First-principles data

With DFT (r2SCAN), we obtain for Ga$_{3}$N$_{2}$ (P3m1) a theoretical density of 6.09 g/cm^3, a signed distance to the hull of all other phases (positive above) of 40 meV atom⁻¹, a crystal binding energy relative to isolated atoms of 4.10 eV per atom and an electronic density of states at the Fermi level N(E$_{F}$) of 0.07 per eV per atom. With DFT (r2SCAN), we obtain for NdYSc2O6 (Pmn21) a theoretical density of 5.51 g/cm^3 and a signed distance to the hull of all other phases (positive above) of 12 meV atom⁻¹. Calculations on Si$_{3}$B$_{4}$ (C2/m) with DFT (r2SCAN) yield a theoretical density of 2.40 g/cm^3, a signed distance to the hull of all other phases (positive above) of 53 meV atom⁻¹ and a crystal binding energy relative to isolated atoms of 5.52 eV per atom. Calculations on Rb$_{2}$Cr$_{2}$Se$_{2}$S (C2/m) with r2SCAN+rVV10 yield a theoretical density of 4.17 g/cm^3 and a crystal binding energy relative to isolated atoms of 3.46 eV per atom. Calculations on MoF6·H2O (C2) with r2SCAN+rVV10 yield a theoretical density of 3.11 g/cm^3, a signed distance to the hull of all other phases (positive above) of 65 meV atom⁻¹ and a crystal binding energy relative to isolated atoms of 4.07 eV per atom. With DFT (r2SCAN), we obtain for ScTaGe (I4/mmm) a theoretical density of 8.74 g/cm^3, a crystal binding energy relative to isolated atoms of 5.93 eV per atom and an electronic density of states at the Fermi level N(E$_{F}$) of 0.673 per eV per atom. With r2SCAN+rVV10, we obtain for Zn2OSe (P21/c) a theoretical density of 5.44 g/cm^3, a signed distance to the hull of all other phases (positive above) of 70 meV atom⁻¹ and a crystal binding energy relative to isolated atoms of 3.41 eV per atom. Calculations on Ge$_{5}$Se$_{4}$S (Cc) with r2SCAN+rVV10 yield a theoretical density of 5.07 g/cm^3, a signed distance to the hull of all other phases (positive above) of 7 meV atom⁻¹ and a crystal binding energy relative to isolated atoms of 3.67 eV per atom. With DFT (r2SCAN), we obtain for VCrC (P4/nmm) a theoretical density of 6.16 g/cm^3, a signed distance to the hull of all other phases (positive above) of 67 meV atom⁻¹, a crystal binding energy relative to isolated atoms of 5.60 eV per atom and an electronic density of states at the Fermi level N(E$_{F}$) of 0.39 per eV per atom. With DFT (r2SCAN), we obtain for NbRuIn$_{2}$Sn$_{3}$ (Fmm2) a theoretical density of 8.32 g/cm^3, a signed distance to the hull of all other phases (positive above) of 75 meV atom⁻¹, a crystal binding energy relative to isolated atoms of 4.00 eV per atom and an electronic density of states at the Fermi level N(E$_{F}$) of 0.45 per eV per atom. Calculations on NaMn$_{2}$P$_{2}$ (P$\bar{3}$m1) with DFT (r2SCAN) yield a theoretical density of 3.36 g/cm^3, a signed distance to the hull of all other phases (positive above) of 59 meV atom⁻¹, a crystal binding energy relative to isolated atoms of 3.45 eV per atom and an electronic density of states at the Fermi level N(E$_{F}$) of 0.31 per eV per atom. With r2SCAN+rVV10, we obtain for CsCuTe$_{3}$ (C2/c) a theoretical density of 5.46 g/cm^3, a signed distance to the hull of all other phases (positive above) of 60 meV atom⁻¹ and a crystal binding energy relative to isolated atoms of 2.92 eV per atom. Calculations on Ga$_{4}$Bi$_{3}$As (P$\bar{4}$3m) with r2SCAN+rVV10 yield a theoretical density of 7.00 g/cm^3, a signed distance to the hull of all other phases (positive above) of 47 meV atom⁻¹, a crystal binding energy relative to isolated atoms of 2.92 eV per atom and an electronic density of states at the Fermi level N(E$_{F}$) of 0.03 per eV per atom. With DFT (r2SCAN), we obtain for Ir$_{2}$SiO$_{7}$ (C2/c) a theoretical density of 9.05 g/cm^3, a signed distance to the hull of all other phases (positive above) of 138 meV atom⁻¹, a crystal binding energy relative to isolated atoms of 5.22 eV per atom and an electronic density of states at the Fermi level N(E$_{F}$) of 0.20 per eV per atom. With DFT (r2SCAN), we obtain for Ti$_{3}$ZnN (Cmcm) a theoretical density of 5.48 g/cm^3, a signed distance to the hull of all other phases (positive above) of -25 meV atom⁻¹, a crystal binding energy relative to isolated atoms of 5.07 eV per atom and an electronic density of states at the Fermi level N(E$_{F}$) of 0.66 per eV per atom. Calculations on NiZrN$_{2}$ (R$\bar{3}$m) with DFT (r2SCAN) yield a theoretical density of 5.36 g/cm^3 and a crystal binding energy relative to isolated atoms of 5.72 eV per atom. With DFT (r2SCAN), we obtain for GaNbO$_{3}$ (Pca2$_{1}$) a theoretical density of 5.33 g/cm^3, a signed distance to the hull of all other phases (positive above) of 29 meV atom⁻¹ and a crystal binding energy relative to isolated atoms of 5.91 eV per atom. With DFT (r2SCAN), we obtain for Fe3GeH (Pm-3m) a theoretical density of 7.79 g/cm^3, a signed distance to the hull of all other phases (positive above) of 63 meV atom⁻¹, a crystal binding energy relative to isolated atoms of 4.04 eV per atom and an electronic density of states at the Fermi level N(E$_{F}$) of 0.48 per eV per atom. With DFT (r2SCAN), we obtain for Cs(N$_{2}$O$_{3}$)(NO$_{3}$) (P1) a theoretical density of 2.58 g/cm^3, a signed distance to the hull of all other phases (positive above) of 90 meV atom⁻¹ and a crystal binding energy relative to isolated atoms of 3.74 eV per atom. Calculations on monocalcium ferrite (P2$_{1}$) with r2SCAN+U yield a theoretical density of 3.67 g/cm^3 and a signed distance to the hull of all other phases (positive above) of 54 meV atom⁻¹. In experiments on CaFe2O4 (Pnma), the density is 4.81 g/cm³. With r2SCAN+rVV10, we obtain for MnNS (C2/m) a theoretical density of 2.55 g/cm^3, a signed distance to the hull of all other phases (positive above) of 73 meV atom⁻¹ and a crystal binding energy relative to isolated atoms of 4.46 eV per atom. With DFT (r2SCAN), we obtain for Sc5C2 (I41/a) a theoretical density of 3.15 g/cm^3, a signed distance to the hull of all other phases (positive above) of 17 meV atom⁻¹, a crystal binding energy relative to isolated atoms of 5.53 eV per atom and an electronic density of states at the Fermi level N(E$_{F}$) of 0.72 per eV per atom. Calculations on Ga$_{2}$HfO$_{5}$ (C2/c) with DFT (r2SCAN) yield a theoretical density of 7.73 g/cm^3, a signed distance to the hull of all other phases (positive above) of 78 meV atom⁻¹ and a crystal binding energy relative to isolated atoms of 5.93 eV per atom. With DFT (r2SCAN), we obtain for SrZr2O5 (P1) a theoretical density of 5.17 g/cm^3, a signed distance to the hull of all other phases (positive above) of 44 meV atom⁻¹ and a crystal binding energy relative to isolated atoms of 7.03 eV per atom.